According to HSE06 (relaxed in HSE06) + transition-state theory with r2SCAN prefactors, interstitial hydrogen in amorphous indium gallium tin oxide (In:Ga:Sn = 4:1:1) (averaged over sites) (remark: a learned potential made the glass; not checked against measurements) has a log10 of the intersite proton jump rate in Hz at 100 °C, lowest-barrier hop between O sites, charge state +1 of 3.3, a log10 of the intersite proton jump rate in Hz at 250 °C, lowest-barrier hop between O sites, charge state +1 of 6.1 and a log10 of the intersite proton jump rate in Hz at 400 °C, lowest-barrier hop between O sites, charge state +1 of 7.7. According to HISS + transition-state theory with r2SCAN prefactors, missing oxygen atom in amorphous In-Sn oxide with an In-to-Sn atomic ratio of 9:1 (averaged over sites) (remark: a learned potential made the glass; not checked against measurements; leaves out hops that are too fast for the theory, which lowers the mean) has a log₁₀ Γ_v (Γ_v in s⁻¹), minimum-barrier vacancy hop, charge +2, T = 100 °C of 4.4, a log₁₀ Γ_v (Γ_v in s⁻¹), minimum-barrier vacancy hop, charge +2, T = 250 °C of 6.9 and a log₁₀ Γ_v (Γ_v in s⁻¹), minimum-barrier vacancy hop, charge +2, T = 400 °C of 8.3. At the HSE06 (relaxed in HSE06) + transition-state theory with r2SCAN prefactors level, amorphous InGaZnO4 containing an H_i defect (averaged over sites) (remark: a learned potential made the glass; not checked against measurements; leaves out hops that are too fast for the theory, which lowers the mean) shows a log10 of the intersite proton jump rate in Hz at 400 °C, lowest-barrier hop between O sites, charge state +1 of 8.4. According to DD-PBE0 + transition-state theory with r2SCAN prefactors, H interstitial in amorphous In-Ga-O (In:Ga = 1:5) (averaged over sites) (remark: a learned potential made the glass; not checked against measurements; leaves out hops that are too fast for the theory, which lowers the mean) has a log10 of the intersite proton jump rate in Hz at 100 °C, lowest-barrier hop between O sites, charge state +1 of 3.0. According to HSE06 + transition-state theory with r2SCAN prefactors, V_O defect in amorphous In-Ga-Mg oxide, In/Ga/Mg = 1/1/1 (averaged over sites) (remark: a learned potential made the glass; not checked against measurements) has a log₁₀ Γ_v (Γ_v in s⁻¹), minimum-barrier vacancy hop, charge +2, T = 100 °C of 4.5, a log₁₀ Γ_v (Γ_v in s⁻¹), minimum-barrier vacancy hop, charge +2, T = 250 °C of 7.0 and a log₁₀ Γ_v (Γ_v in s⁻¹), minimum-barrier vacancy hop, charge +2, T = 400 °C of 8.3. According to DD-PBE0 + transition-state theory with r2SCAN prefactors, interstitial oxygen in amorphous indium gallium zinc oxide (In:Ga:Zn = 4:2:3) (averaged over sites) (remark: a learned potential made the glass; not checked against measurements; it may sooner change its charge at most sites; a lower hop is often missed) has a lg of the lowest-barrier O-O bond exchange rate to another O pair in s⁻¹, charge 0, at 100 °C of -5.8, a lg of the lowest-barrier O-O bond exchange rate to another O pair in s⁻¹, charge 0, at 250 °C of -0.5 and a lg of the lowest-barrier O-O bond exchange rate to another O pair in s⁻¹, charge 0, at 400 °C of 2.5. At the HSE06 + transition-state theory with r2SCAN prefactors level, interstitial fluorine in amorphous indium gallium zinc oxide (In:Ga:Zn = 2:1:3) (averaged over sites) (remark: a learned potential made the glass; not checked against measurements; a lower hop is often missed; one hop doesn't show how mobile it is) shows a log₁₀ of the minimum-barrier F site-to-site hop rate (per s), charge -1, at 100 °C of 0.3, a log₁₀ of the minimum-barrier F site-to-site hop rate (per s), charge -1, at 250 °C of 3.9 and a log₁₀ of the minimum-barrier F site-to-site hop rate (per s), charge -1, at 400 °C of 6.0. According to HSE06 + transition-state theory with r2SCAN prefactors, Cl interstitial in amorphous In-Ga-O (In:Ga = 1:1) (averaged over sites) (remark: a learned potential made the glass; not checked against measurements; a lower hop is often missed; one hop doesn't show how mobile it is) has a log₁₀ of the minimum-barrier Cl site-to-site hop rate (per s), charge -1, at 100 °C of -5.5, a log₁₀ of the minimum-barrier Cl site-to-site hop rate (per s), charge -1, at 250 °C of -0.1 and a log₁₀ of the minimum-barrier Cl site-to-site hop rate (per s), charge -1, at 400 °C of 2.8. At the DD-PBE0 + transition-state theory with r2SCAN prefactors level, interstitial chlorine in amorphous indium gallium zinc oxide (In:Ga:Zn = 1:3:6) (averaged over sites) (remark: a learned potential made the glass; not checked against measurements; a lower hop is often missed; one hop doesn't show how mobile it is) shows a log₁₀ of the minimum-barrier Cl site-to-site hop rate (per s), charge -1, at 100 °C of -5.6, a log₁₀ of the minimum-barrier Cl site-to-site hop rate (per s), charge -1, at 250 °C of -0.3 and a log₁₀ of the minimum-barrier Cl site-to-site hop rate (per s), charge -1, at 400 °C of 2.7. At the r2SCAN + transition-state theory level, substitutional F on the O site in amorphous In-Zn-O (In:Zn = 1:3) (averaged over sites) (remark: a learned potential made the glass; not checked against measurements; a lower hop is often missed; one hop doesn't show how mobile it is) shows a log₁₀ of the minimum-barrier F site-to-site hop rate (per s), charge +1, at 100 °C of -8.2, a log₁₀ of the minimum-barrier F site-to-site hop rate (per s), charge +1, at 250 °C of -2.1 and a log₁₀ of the minimum-barrier F site-to-site hop rate (per s), charge +1, at 400 °C of 1.2. At the r2SCAN + transition-state theory level, the fluorine-on-oxygen substitutional defect in amorphous indium-gallium-zinc oxide (In:Ga:Zn molar ratio of 5:1:6) (averaged over sites) (remark: a learned potential made the glass; not checked against measurements; a lower hop is often missed; one hop doesn't show how mobile it is) shows a log₁₀ of the minimum-barrier F site-to-site hop rate (per s), charge +1, at 100 °C of -10.2, a log₁₀ of the minimum-barrier F site-to-site hop rate (per s), charge +1, at 250 °C of -3.6 and a log₁₀ of the minimum-barrier F site-to-site hop rate (per s), charge +1, at 400 °C of 0.0. According to HSE06 (relaxed in HSE06) + transition-state theory with r2SCAN prefactors, missing oxygen atom in amorphous In-Sn oxide with an In-to-Sn atomic ratio of 1:1 (averaged over sites) (remark: a learned potential made the glass; not checked against measurements) has a log₁₀ Γ_v (Γ_v in s⁻¹), minimum-barrier vacancy hop, charge +2, T = 100 °C of 4.2, a log₁₀ Γ_v (Γ_v in s⁻¹), minimum-barrier vacancy hop, charge +2, T = 250 °C of 6.8 and a log₁₀ Γ_v (Γ_v in s⁻¹), minimum-barrier vacancy hop, charge +2, T = 400 °C of 8.2. According to HISS + transition-state theory with r2SCAN prefactors, a substitutional H on an O site in amorphous indium tungsten oxide (In/W = 5/1) (averaged over sites) (remark: a learned potential made the glass; not checked against measurements; in r2SCAN it would probably ionise first at some sites) has a lg(k/s⁻¹) for the lowest-barrier H jump from metal to metal at 100 °C in charge state +1 of -4.9, a lg(k/s⁻¹) for the lowest-barrier H jump from metal to metal at 250 °C in charge state +1 of 0.4 and a lg(k/s⁻¹) for the lowest-barrier H jump from metal to metal at 400 °C in charge state +1 of 3.3. According to HSE06 + transition-state theory with r2SCAN prefactors, substitutional Cl on the O site in amorphous In-Ga-O (In:Ga = 2:1) (averaged over sites) (remark: a learned potential made the glass; not checked against measurements; a lower hop is often missed; one hop doesn't show how mobile it is) has a log₁₀ of the minimum-barrier Cl site-to-site hop rate (per s), charge +1, at 100 °C of -9.3, a log₁₀ of the minimum-barrier Cl site-to-site hop rate (per s), charge +1, at 250 °C of -3.0 and a log₁₀ of the minimum-barrier Cl site-to-site hop rate (per s), charge +1, at 400 °C of 0.6. According to r2SCAN + transition-state theory, V_O defect in amorphous Al-Sn-Zn oxide, Al/Sn/Zn = 1/2/4 (averaged over sites) (remark: a learned potential made the glass; not checked against measurements) has a log₁₀ Γ_v (Γ_v in s⁻¹), minimum-barrier vacancy hop, charge +2, T = 100 °C of 4.9, a log₁₀ Γ_v (Γ_v in s⁻¹), minimum-barrier vacancy hop, charge +2, T = 250 °C of 7.2 and a log₁₀ Γ_v (Γ_v in s⁻¹), minimum-barrier vacancy hop, charge +2, T = 400 °C of 8.5. At the HSE06 + transition-state theory with r2SCAN prefactors level, missing oxygen atom in amorphous Ga-Zn oxide with an Ga-to-Zn atomic ratio of 5:1 (averaged over sites) (remark: a learned potential made the glass; not checked against measurements; leaves out hops that are too fast for the theory, which lowers the mean) shows a log₁₀ Γ_v (Γ_v in s⁻¹), minimum-barrier vacancy hop, charge +2, T = 100 °C of 3.5. At the r2SCAN + transition-state theory level, amorphous Ga2O3 containing an O_i defect (averaged over sites) (remark: a learned potential made the glass; not checked against measurements; a lower hop is often missed) shows a lg of the lowest-barrier migration-hop rate of the surplus oxide ion in s⁻¹, charge -2, at 100 °C of 0.8, a lg of the lowest-barrier migration-hop rate of the surplus oxide ion in s⁻¹, charge -2, at 250 °C of 4.4 and a lg of the lowest-barrier migration-hop rate of the surplus oxide ion in s⁻¹, charge -2, at 400 °C of 6.3. At the HISS + transition-state theory with r2SCAN prefactors level, interstitial O2 in amorphous Ga-Zn-O (Ga:Zn = 1:1) (void-adjacent site average) (remark: a learned potential made the glass; not checked against measurements; it may sooner change its charge at most sites; a lower hop is often missed; one hop doesn't show how mobile it is) shows a log10 of the per-second rate of O2 relocation over the lowest barrier, 0 charge state, 100 °C of -5.5, a log10 of the per-second rate of O2 relocation over the lowest barrier, 0 charge state, 250 °C of -0.4 and a log10 of the per-second rate of O2 relocation over the lowest barrier, 0 charge state, 400 °C of 2.4. According to r2SCAN + transition-state theory, H interstitial in amorphous In-Ta-O (In:Ta = 5:1) (averaged over sites) (remark: a learned potential made the glass; not checked against measurements; leaves out hops that are too fast for the theory, which lowers the mean) has a log10 of the intersite proton jump rate in Hz at 400 °C, lowest-barrier hop between O sites, charge state +1 of 8.5. According to r2SCAN + transition-state theory, amorphous In2O3 containing an H_i defect (averaged over sites) (remark: a learned potential made the glass; not checked against measurements; leaves out hops that are too fast for the theory, which lowers the mean) has a log10 of the intersite proton jump rate in Hz at 400 °C, lowest-barrier hop between O sites, charge state +1 of 9.4. According to HISS + transition-state theory with r2SCAN prefactors, interstitial oxygen in amorphous indium gallium zinc oxide (In:Ga:Zn = 3:1:2) (averaged over sites) (remark: a learned potential made the glass; not checked against measurements; it may sooner change its charge at most sites; a lower hop is often missed) has a lg of the lowest-barrier O-O bond exchange rate to another O pair in s⁻¹, charge 0, at 100 °C of -9.8, a lg of the lowest-barrier O-O bond exchange rate to another O pair in s⁻¹, charge 0, at 250 °C of -3.2 and a lg of the lowest-barrier O-O bond exchange rate to another O pair in s⁻¹, charge 0, at 400 °C of 0.4. At the HSE06 (relaxed in HSE06) + transition-state theory with r2SCAN prefactors level, H interstitial in amorphous In-La-O (In:La = 5:1) (averaged over sites) (remark: a learned potential made the glass; not checked against measurements) shows a log10 of the intersite proton jump rate in Hz at 100 °C, lowest-barrier hop between O sites, charge state +1 of 4.9, a log10 of the intersite proton jump rate in Hz at 250 °C, lowest-barrier hop between O sites, charge state +1 of 7.2 and a log10 of the intersite proton jump rate in Hz at 400 °C, lowest-barrier hop between O sites, charge state +1 of 8.5. At the DD-PBE0 + transition-state theory with r2SCAN prefactors level, substitutional F on the O site in amorphous In-Ga-O (In:Ga = 3:1) (averaged over sites) (remark: a learned potential made the glass; not checked against measurements; a lower hop is often missed; one hop doesn't show how mobile it is) shows a log₁₀ of the minimum-barrier F site-to-site hop rate (per s), charge +1, at 100 °C of -10.5, a log₁₀ of the minimum-barrier F site-to-site hop rate (per s), charge +1, at 250 °C of -3.7 and a log₁₀ of the minimum-barrier F site-to-site hop rate (per s), charge +1, at 400 °C of 0.0. At the HSE06 + transition-state theory with r2SCAN prefactors level, interstitial oxygen in amorphous indium gallium zinc oxide (In:Ga:Zn = 1:1:2) (averaged over sites) (remark: a learned potential made the glass; not checked against measurements; it may sooner change its charge at most sites; a lower hop is often missed) shows a lg of the lowest-barrier O-O bond exchange rate to another O pair in s⁻¹, charge 0, at 100 °C of -6.1, a lg of the lowest-barrier O-O bond exchange rate to another O pair in s⁻¹, charge 0, at 250 °C of -0.6 and a lg of the lowest-barrier O-O bond exchange rate to another O pair in s⁻¹, charge 0, at 400 °C of 2.5.